DFT results

1. Pt2CuIn (space group P4/mmm): PBEsol + Boltzmann transport with electron-phonon scattering (remark: the same calculation in r2SCAN missed its lab check) phonon-limited resistivity at 295 K (along a) 8.83 μΩ cm, phonon-limited resistivity at 295 K (along c) 5.37 μΩ cm, phonon-limited resistivity at 295 K (from the conductivity's mean over directions) 7.27 μΩ cm, electron mean free path at 295 K, as ρλ over the phonon-limited resistivity 21.1 nm